Within r2SCAN with half a core hole, an O atom (neighbours In at 2.06 Å (which has 5 O), In at 2.11 Å (5 O), In at 2.15 Å (5 O)) in non-crystalline In-Ga oxide of metal composition In:Ga = 2:1 (defect-free, melt-quenched sample 6, broadened by 1 eV, energy scale aligned to the experimental peak of ZnO) (remark: not checked against measurements; a learned potential made the glass) is found to have a X-ray absorption cross-section σ at O K-edge peak 1 of 2 of 1.19 Mb and a σ_peak (O K-edge, 2nd of 2 peaks) of 0.70 Mb. Within DFT (r2SCAN), Au segregant at the Ta-terminated Cu(111)/WC-type TaN(0001) coincidence interface (substitutional at the Cu site under greatest compression, 0.66 nm² per solute, 4:3 supercell matching, rotation 30°, in-plane strain in TaN of -0.6% and -0.6%) (remark: not checked against measurements; an idealized interface, with no sites tried inside the TaN) is found to have an impurity segregation energy with respect to the substitutional position in bulk Cu (negative = attractive) of -0.01 eV.